DFT results

When EtSH adsorbed on hydroxylated monoclinic ZrO2(-111), with 4.5 bridging OH per nm² (associative (non-dissociative) adsorption at 0.75 nm⁻²) is calculated with rev-vdW-DF2//r2SCAN+rVV10 (remark: not checked against measurements; at best metastable, as a reacted form is lower in r2SCAN+rVV10), the adsorption energy (negative if bound) is -0.81 eV.